Calculated properties

| Crystal | Symmetry | Case | Theory | Surface energy per unit area [J m-2] |
|---|---|---|---|---|
| Y$_2$Sc$_3$Rh$_2$(101) slab | C2/m | - | PBEsol | 1.3 |
| L10 MnPd | P4/mmm | (211) surface | r²SCAN | 1.9 |